## clean Ru(0001), reaction Ti(NMe2)4 → C8H23N4Ti* + H* (by C-H scission; Ti(NMe2)4 = tetrakis(dimethylamido)titanium) at a full inhibitor layer of butanethiol (bound by BuSH → C4H9S* + ½ H2; 5.7 per nm²), less one molecule per cell,, 1.57 nm² surface unit cell, gas-phase pressure of 10 Pa
transition-state theory on rev-vdW-DF2//r²SCAN+rVV10 results
remark: not checked against measurements; a product has no bond to the surface, and might desorb; an unconfirmed saddle; assumes that the H is carried off; with estimated vibrations
log10 of the net turnover frequency in s⁻¹ at 150 °C, neglecting competing reactions: -27.8
log10 of the net turnover frequency in s⁻¹ at 250 °C, neglecting competing reactions: -23.8
log10 of the net turnover frequency in s⁻¹ at 350 °C, neglecting competing reactions: -21.1

## amorphous Al2O3 with 7.2 OH/nm², reaction C6H6N* + H* → aniline at a full inhibitor layer of aniline (bound by aniline + OH* → C6H6N* + H2O; 4.5 per nm²), in-plane cell area 1.11 nm²
transition-state theory on rev-vdW-DF2//r²SCAN+rVV10 results
remark: r2SCAN+rVV10 missed its lab check on layers' densities and losses; one patch of a glass that a learned potential made; the loss may only thin the layer; the slab has a lower form
log10 of the net turnover frequency in s⁻¹ at 150 °C, neglecting competing reactions: 2.2
log10 of the net turnover frequency in s⁻¹ at 250 °C, neglecting competing reactions: 5.4
log10 of the net turnover frequency in s⁻¹ at 350 °C, neglecting competing reactions: 7.5
log10 of the net turnover frequency in s⁻¹ at 450 °C, neglecting competing reactions: 9.1

## amorphous Ta2O5 with 4.7 OH/nm², reaction O-H* + Ru(chd)(CO)3 → O-Ru(CO)3(chd·H)* (Ru(chd)(CO)3 = tricarbonyl(1,3-cyclohexadiene)ruthenium), 1.27 nm² surface unit cell, gas-phase pressure of 10 Pa
transition-state theory on r²SCAN+rVV10 results
remark: this method missed its lab check on sticking probabilities; one patch of a glass that a learned potential made; other bonds change too; the product can fall back, so it assumes a further step that takes 1 s; the slab has a lower form; with estimated vibrations
log10 of the net turnover frequency in s⁻¹ at 150 °C, neglecting competing reactions: -7.6
log10 of the net turnover frequency in s⁻¹ at 250 °C, neglecting competing reactions: -9.1
log10 of the net turnover frequency in s⁻¹ at 350 °C, neglecting competing reactions: -10.2
log10 of the net turnover frequency in s⁻¹ at 450 °C, neglecting competing reactions: -11.0

## clean Cu(111), reaction Ru(tmm)(CO)3 → Ru(tmm)(CO)2* + CO* (Ru(tmm)(CO)3 = tricarbonyl(trimethylenemethane)ruthenium) at a full inhibitor layer of CF3COOH (bound by CF3COOH → C2O2F3* + ½ H2; 6.1 per nm²), 1.48 nm² surface unit cell, gas-phase pressure of 10 Pa
transition-state theory on rev-vdW-DF2//r²SCAN+rVV10 results
remark: not checked against measurements; a surface atom is drawn up, over an unknown barrier; an unconfirmed saddle; the product can fall back, so it assumes a further step that takes 1 s; with estimated vibrations
log10 of the net turnover frequency in s⁻¹ at 150 °C, neglecting competing reactions: -33.2
log10 of the net turnover frequency in s⁻¹ at 250 °C, neglecting competing reactions: -29.4
log10 of the net turnover frequency in s⁻¹ at 350 °C, neglecting competing reactions: -26.8

## amorphous HfO2 with 6.7 OH/nm², reaction O-H* + Hf(MeCp)2Me(OMe) → O-Hf(MeCp)2Me* + MeOH (Hf(MeCp)2Me(OMe) = methoxo(methyl)bis(methylcyclopentadienyl)hafnium) at a full inhibitor layer of aniline (bound by aniline + OH* → C6H6N* + H2O; 4.2 per nm²), 1.19 nm² surface unit cell, gas-phase pressure of 10 Pa
transition-state theory on r²SCAN+rVV10 results
remark: not checked against measurements; a surface atom is drawn up, over an unknown barrier; from a constrained structure, not a true saddle; one patch of a glass that a learned potential made; the final products' energy is unknown; with estimated vibrations
log10 of the net turnover frequency in s⁻¹ at 150 °C, neglecting competing reactions: -40.3
log10 of the net turnover frequency in s⁻¹ at 250 °C, neglecting competing reactions: -33.4
log10 of the net turnover frequency in s⁻¹ at 350 °C, neglecting competing reactions: -28.7

## amorphous Si3N4 with 4.3 NH2 and 4.3 NH per nm², reaction [C4H10N]H* + Hf(NMe2)4 → [C4H10N]Hf(NMe2)3* + HNMe2 (Hf(NMe2)4 = tetrakis(dimethylamido)hafnium) at a full inhibitor layer of butylamine (bound by BuNH2 → C4H11N*; 1.7 per nm²), 1.16 nm² cell, gas at 10 Pa
transition-state theory on optB88-vdW//r²SCAN+rVV10 results
remark: not checked against measurements; an unconfirmed saddle; its edge-sharing tetrahedra may be unusually reactive; one patch of a glass that a learned potential made; other bonds change too; the slab has a lower form; with estimated vibrations
log10 of the net turnover frequency in s⁻¹ at 150 °C, neglecting competing reactions: -0.5
log10 of the net turnover frequency in s⁻¹ at 250 °C, neglecting competing reactions: -1.7
log10 of the net turnover frequency in s⁻¹ at 350 °C, neglecting competing reactions: -2.6

## NH-terminated TiN(111) (a full NH monolayer on the sites of the next N layer), reaction N-H* + Hf(NMe2)4 → N-Hf(NMe2)3* + HNMe2 (Hf(NMe2)4 = tetrakis(dimethylamido)hafnium), 0.93 nm² surface unit cell, gas-phase pressure of 10 Pa
transition-state theory on rev-vdW-DF2//r²SCAN+rVV10 results
remark: this method missed its lab check on sticking probabilities; crowded by its periodic images; includes a surface proton's move
log10 of the net turnover frequency in s⁻¹ at 150 °C, neglecting competing reactions: -6.2
log10 of the net turnover frequency in s⁻¹ at 250 °C, neglecting competing reactions: -6.0
log10 of the net turnover frequency in s⁻¹ at 350 °C, neglecting competing reactions: -5.8
log10 of the net turnover frequency in s⁻¹ at 450 °C, neglecting competing reactions: -5.6

## methyl-functionalized amorphous SiO2 (model of SiOCH) with 2.8 Si-CH3/nm² and 1.4 OH/nm², reaction O-[C3H9Si]* + Ir(acac)3 → O-Ir(acac)2* + [C3H9Si]acac (Ir(acac)3 = tris(acetylacetonato)iridium) at a full inhibitor layer of (dimethylamino)trimethylsilane (bound by SiMe3(NMe2) + H* → SiC3H9* + C2H7N; 0.7 per nm²), 1.45 nm² surface unit cell, gas-phase pressure of 10 Pa
transition-state theory on HSE06-D3(BJ)//r²SCAN+rVV10 results
remark: not checked against measurements; crowded by its periodic images; from a constrained structure, not a true saddle; one patch of a glass that a learned potential made; the final products' energy is unknown; the slab may have a lower form; with estimated vibrations
log10 of the net turnover frequency in s⁻¹ at 150 °C, neglecting competing reactions: -45.5
log10 of the net turnover frequency in s⁻¹ at 250 °C, neglecting competing reactions: -37.7
log10 of the net turnover frequency in s⁻¹ at 350 °C, neglecting competing reactions: -32.4

## clean Co(0001), reaction Ru(tmm)(CO)3 → C7H5O3Ru* + H* (by C-H scission; Ru(tmm)(CO)3 = tricarbonyl(trimethylenemethane)ruthenium) at a full inhibitor layer of acetic acid (bound by AcOH → C2H3O2* + ½ H2; 6.8 per nm²), 1.47 nm² surface unit cell, gas-phase pressure of 10 Pa
transition-state theory on optB88-vdW//r²SCAN+rVV10 results
remark: not checked against measurements; an unconfirmed saddle; assumes that the H is carried off; the inhibitors move aside, over an unknown barrier; with estimated vibrations
log10 of the net turnover frequency in s⁻¹ at 150 °C, neglecting competing reactions: -29.3
log10 of the net turnover frequency in s⁻¹ at 250 °C, neglecting competing reactions: -24.0
log10 of the net turnover frequency in s⁻¹ at 350 °C, neglecting competing reactions: -20.3

## amorphous TiO2 with 4.1 OH/nm², reaction Ru(tmm)(CO)3 → Ru(tmm)(CO)2* + CO (Ru(tmm)(CO)3 = tricarbonyl(trimethylenemethane)ruthenium) at a full inhibitor layer of ethanol (bound by EtOH + OH* → C2H5O* + H2O; 4.1 per nm²), less one molecule per cell,, 1.46 nm² surface unit cell, gas-phase pressure of 10 Pa
transition-state theory on r²SCAN+rVV10 results
remark: not checked against measurements; an unconfirmed saddle; one patch of a glass that a learned potential made; with estimated vibrations
log10 of the net turnover frequency in s⁻¹ at 150 °C, neglecting competing reactions: -14.6
log10 of the net turnover frequency in s⁻¹ at 250 °C, neglecting competing reactions: -12.0
log10 of the net turnover frequency in s⁻¹ at 350 °C, neglecting competing reactions: -10.2

## bare W(110), reaction Mo(PhEt)2 → C16H19Mo* + H* (by C-H scission; Mo(PhEt)2 = bis(ethylbenzene)molybdenum) at a full inhibitor layer of acetic acid (bound by AcOH → C2H3O2* + ½ H2; 7.4 per nm²), 1.48 nm² cell, gas at 10 Pa
transition-state theory on rev-vdW-DF2//r²SCAN+rVV10 results
remark: not checked against measurements; a structure isn't fully relaxed; from a constrained structure, not a true saddle; the final products' energy is unknown; the inhibitors move aside, over an unknown barrier; with estimated vibrations
log10 of the net turnover frequency in s⁻¹ at 150 °C, neglecting competing reactions: -55.4
log10 of the net turnover frequency in s⁻¹ at 250 °C, neglecting competing reactions: -45.4
log10 of the net turnover frequency in s⁻¹ at 350 °C, neglecting competing reactions: -38.5

## clean Mo(110), reaction Mo(PhEt)2 → C16H19Mo* + H* (by C-H scission; Mo(PhEt)2 = bis(ethylbenzene)molybdenum), 1.12 nm² surface unit cell, gas-phase pressure of 10 Pa
transition-state theory on rev-vdW-DF2//r²SCAN+rVV10 results
remark: this method missed its lab check on sticking probabilities; a lower path may exist; a structure isn't fully relaxed; crowded by its periodic images; the adsorbed molecule has a nearly broken bond
log10 of the net turnover frequency in s⁻¹ at 150 °C, neglecting competing reactions: 4.2
log10 of the net turnover frequency in s⁻¹ at 250 °C, neglecting competing reactions: 4.1
log10 of the net turnover frequency in s⁻¹ at 350 °C, neglecting competing reactions: 4.1
log10 of the net turnover frequency in s⁻¹ at 450 °C, neglecting competing reactions: 4.0